Simulation summary

## LaAlO₃ (lanthanum aluminum oxide) (I4/mcm, #140)
SevenNet-0+D3(BJ) (machine-learned potential) results
E_f: -3.46 eV per atom
experiment: La2Al2O6 (R-3c): formation enthalpy -3588 kJ/mol (298 K)

## MgZn₂O₃ (P6₃mc, #186)
DFT-LDA results
remark: doubtful: it includes the strain energy of another functional's geometry
E_f: -2.00 eV per atom

## Zr3CN2 (C2/m), C2/m order with 50% unlike pairs
DFT (PBE) results
E_f: -1.52 eV per atom

## Hf2Ti2NbN5 (R3m)
DFT-LDA results
E_f: -2.25 eV per atom

## Ti₃NbSi₈ (Amm2, #38)
DFT (PBE) results
remark: doubtful: it includes the strain energy of another functional's geometry
E_f: -0.52 eV per atom

## LaSc₂In₂N₅ (R3m, #160)
DFT (PBE) results
E_f: -0.81 eV per atom

## Rb₂Sn₂H₅Br (P4/mmm, #123)
PET-MAD-S 1.6 (machine-learned potential) results
E_f: -0.15 eV per atom

## BiPd (R-3m, #166)
r2SCAN meta-GGA results
remark: doubtful: it includes the strain energy of another functional's geometry
E_f: -0.11 eV per atom

## Sb₂Se₃ (antimony(III) selenide) (C2/m, #12)
PET-OMat-S (machine-learned potential) results
remark: doubtful: it includes the strain energy of another functional's geometry
E_f: -0.20 eV per atom
experiment: Sb2Se3 (Pnma): formation enthalpy -128.7 kJ/mol (298.15 K, weighted average of two determinations, calorimetry)

## Ge3Si (P-4m2)
DFT (PBEsol) results
E_f: 0.01 eV per atom

## Lu₂Sc₂InGa₂N₇ (Imm2, #44)
LAK results
remark: doubtful: it includes the strain energy of another functional's geometry
E_f: -1.13 eV per atom

## Hg₃Zn₃SeTe₅ (P3m1, #156)
WC results
remark: doubtful: it includes the strain energy of another functional's geometry
E_f: -0.23 eV per atom